Simulation summary

When an In-for-Mg substitution (In(Mg)) in tetragonal AlPt2Mg in I4/mmm, no. 139 (1 of 8 replaced) is calculated with r²SCAN+SOC, the density of states within about 0.4 eV of the Fermi level is 0.313 states/eV per atom.

We ran SCAN+rVV10 on monoclinic ZrICl in C2/m, no. 12 (remark: doubtful: it includes the strain energy of another functional's geometry) and found that its energy of formation is -1.61 eV per atom.

When a neutral Ge vacancy (V(Ge)) in cubic PtSnGe in F-43m, no. 216 (supercell size: 24 atoms) is calculated with r²SCAN, the density of states within about 0.4 eV of the Fermi level is 0.328 states/eV per atom.

We ran SevenNet-0 (machine-learned potential) on monoclinic AlInS2 in C2/m, no. 12 and found that its energy of formation is -0.81 eV per atom.

When a Ge-for-Sb substitution (Ge(Sb)) (site 2 of 4) in triclinic Al2GaPSb2 in P1, no. 1 (1 of 8 replaced) is calculated with HSE (remark: doubtful: it includes the strain energy of another functional's geometry), the substitution energy is 1.04 eV.

We ran HSE on a thin film exposing the (010) face of TlF (t ≈ 9 Å, outermost Tl atoms replaced with Cs) and found that its electron affinity is 0.62 eV.

When the (110) surface of CdHgS2 in I-42d (4.1 Å film) is calculated with optB88-vdW, the electron affinity is 4.15 eV.

When the (100) surface of YNiZnSi2 in I-4m2 (3.9 Å film) is calculated with GGA-PBEsol, the theoretical band gap is 0.00 eV.

When a B-for-C substitution (B(C)) (site 2 of 4) in triclinic NaC4N3 in P-1, no. 2 (doped with 12.5% boron) is calculated with DD-r²SCANH, the theoretical gap between filled and empty levels is 0.000 eV.

When Al substituting for Ni in WCoNi2 in I4/mmm (1 in 18) is calculated with MACE-MPA-0 (machine-learned potential), the substitution energy is -0.01 eV.

When a neutral Ge-on-Si antisite (Ge(Si)) in tetragonal Ge4Si in I4_1/amd, no. 141 (supercell size: 50 atoms) is calculated with HSE, the theoretical widest gap near the Fermi level is 0.932 eV and the theoretical gap between filled and empty levels is 0.932 eV. Experiment gives undoped Ge0.8Si0.2 (alloy, Fd-3m) a band gap of 0.86 eV (single crystal).

When rhombohedral Zr2C in R-3m, no. 166 is calculated with r²SCAN, the density of states within about 0.2 eV of the Fermi level is 0.556 states/eV per atom and the mean Fermi velocity is 3.923 10⁵ m/s.

When a Pd-for-Pt substitution (Pd(Pt)) (next to 12 Pt) in cubic Pt7Mg in Fm-3m, no. 225 (1 of 28 replaced) is calculated with HSE, the substitution energy is 0.06 eV.

When the tetragonal FeCaPN(100) surface in P4/nmm, no. 129 (t_film = 3.6 Å) is calculated with vdW-DF-cx, the density of states within about 0.2 eV of the Fermi level is 0.611 states/eV per atom, the spin polarisation near the Fermi level is -44.71 % and the largest spin moment on one atom is 1.627 μB.

We ran HISS on the trigonal NiPtCo2Fe2(11-20) surface in P-3m1, no. 164 (t_film = 8.1 Å) and found that its theoretical band gap is 0.00 eV.

We ran r²SCAN on tetragonal Ga3CuIr4 in I4/mmm, no. 139 and found that its density of states within about 0.2 eV of the Fermi level is 0.290 states/eV per atom.